| Formula | System | Functional | Remark | Equilibrium defect charge state across the full band gap of Si0.75Ge0.25 [e] |
|---|---|---|---|---|
| Si dangling bond (backed by two O and one Si) with added S near the interface of SiO2 on Si0.75Ge0.25(110) strained to Si | 1.4 Å from interface 1 on the amorphous SiO2 side | r2SCAN | one site in one model; shallow levels aren't counted; a lower structure may be missing; the passivant also bonds to other atoms | -1 |